Simulation summary

An inhibitor layer of (dimethylamino)trimethylsilane (bound by SiMe3(NMe2) + H* → SiC3H9* + C2H7N) on wz-CoO(0001) with 5.7 bridging OH nm⁻², as a model of the native oxide on cobalt (slab cell with a surface area of 1.40 nm²) was studied in optB88-vdW//r2SCAN+rVV10 (remark: r2SCAN+rVV10 missed its lab check on layers' densities and losses; this layer may not form; this method nearly closes the oxide's gap), where its saturation density of molecules, until sites are exhausted or further molecules bind over 0.5 eV more weakly than the first equals 2.8 molecules per nm².
Within HSE06-D3(BJ)//r2SCAN+rVV10, an inhibitor layer of (tert-butyl)(dimethylamino)dimethylsilane (bound by SiMe2(tBu)(NMe2) + H* → SiC6H15* + C2H7N) on amorphous SiO2 with 4.1 OH per nm² (1.45 nm² cell) (remark: r2SCAN+rVV10 missed its lab check on layers' densities and losses; one patch of a glass that a learned potential made; the slab has a lower form) is found to have a saturation density of molecules, until sites are exhausted or further molecules bind over 0.6 eV more weakly than the first of 2.1 molecules per nm².
An inhibitor layer of hexanethiol (bound by HexSH → C6H13S* + ½ H2) on clean (0001) surface of ruthenium (slab cell with a surface area of 1.57 nm²) was studied in r2SCAN+rVV10 (remark: this method missed its lab check on layers' densities and losses), where its saturation density of molecules, until sites are exhausted or further molecules bind over 2.0 eV more weakly than the first equals 5.7 molecules per nm².
Within optB88-vdW//r2SCAN+rVV10, an inhibitor layer of bis(dimethylamino)dimethylsilane (bound by SiMe2(NMe2)2 → SiC6H17N2* + ½ H2) on clean (110) surface of molybdenum (slab cell with a surface area of 1.54 nm²) (remark: r2SCAN+rVV10 missed its lab check on layers' densities and losses; the full layer is bonded otherwise than a lone molecule) is found to have a saturation density of molecules, until sites are exhausted or further molecules bind over 1.5 eV more weakly than the first of 2.0 molecules per nm².
An inhibitor layer of ethanethiol (bound by EtSH + OH* → C2H5S* + H2O) on amorphous HfO2 with 6.7 OH per nm² (1.19 nm² cell) was studied in r2SCAN+rVV10 (remark: this method missed its lab check on layers' densities and losses; one patch of a glass that a learned potential made), where its saturation density of molecules, until sites are exhausted or further molecules bind over 0.5 eV more weakly than the first equals 3.3 molecules per nm².
An inhibitor layer of 1-hexyne (bound by BuCCH → C6H9* + ½ H2) on TiN (100), bare (slab cell with a surface area of 1.78 nm²) was studied in RPBE//r2SCAN+rVV10 (remark: r2SCAN+rVV10 missed its lab check on layers' densities and losses; its electronic state is in doubt; the full layer is unfavourable at 200 °C and 100 Pa), where its saturation density of molecules, until sites are exhausted or further molecules bind over 0.5 eV more weakly than the first equals 5.0 molecules per nm².
An inhibitor layer of methanethiol (bound by MeSH → CH3S* + ½ H2) on clean (111) surface of copper (slab cell with a surface area of 1.48 nm²) was studied in optB88-vdW//r2SCAN+rVV10 (remark: r2SCAN+rVV10 missed its lab check on layers' densities and losses), where its saturation density of molecules, until sites are exhausted or further molecules bind over 0.9 eV more weakly than the first equals 6.1 molecules per nm².
Within optB88-vdW//r2SCAN+rVV10, an inhibitor layer of butyltrihydroxysilane (bound by Si(nBu)(OH)3 → SiC4H11O3* + ½ H2) on clean (110) surface of tungsten (slab cell with a surface area of 1.48 nm²) (remark: r2SCAN+rVV10 missed its lab check on layers' densities and losses; its electronic state is in doubt) is found to have a saturation density of molecules, until sites are exhausted or further molecules bind over 1.6 eV more weakly than the first of 5.4 molecules per nm².
Within RPBE//r2SCAN+rVV10, an inhibitor layer of (dimethylamino)trimethylsilane (bound by SiMe3(NMe2) → SiC5H14N* + ½ H2) on clean (0001) surface of cobalt (slab cell with a surface area of 1.47 nm²) (remark: r2SCAN+rVV10 missed its lab check on layers' densities and losses) is found to have a saturation density of molecules, until sites are exhausted or further molecules bind over 0.5 eV more weakly than the first of 1.4 molecules per nm².
Within HSE06-D3(BJ)//r2SCAN+rVV10, an inhibitor layer of ethanethiol (bound by EtSH + NH2* → C2H5S* + NH3) on a-Si₃N₄ with 4.3 NH₂/nm² and 4.3 NH/nm² (slab cell with a surface area of 1.16 nm²) (remark: r2SCAN+rVV10 missed its lab check on layers' densities and losses; one patch of a glass that a learned potential made; the slab has a lower form; this layer may not form) is found to have a saturation density of molecules, until sites are exhausted or further molecules bind over 0.6 eV more weakly than the first of 3.4 molecules per nm².
An inhibitor layer of butylphosphonic acid (bound by BuPO3H2 → PC4H10O3* + ½ H2) on bare Pt(111) (1.67 nm² cell) was studied in r2SCAN+rVV10 (remark: this method missed its lab check on layers' densities and losses; the full layer is bonded otherwise than a lone molecule), where its saturation density of molecules, until sites are exhausted or further molecules bind over 0.6 eV more weakly than the first equals 4.8 molecules per nm².
An inhibitor layer of bis(dimethylamino)dimethylsilane (bound by SiMe2(NMe2)2 + H* → SiC4H12N* + C2H7N) on a-Ta₂O₅ (4.7 OH/nm²) (slab cell with a surface area of 1.27 nm²) was studied in ωB97M-V//r2SCAN+rVV10 (remark: r2SCAN+rVV10 missed its lab check on layers' densities and losses; one patch of a glass that a learned potential made; the slab has a lower form), where its saturation density of molecules, until sites are exhausted or further molecules bind over 1.0 eV more weakly than the first equals 3.1 molecules per nm².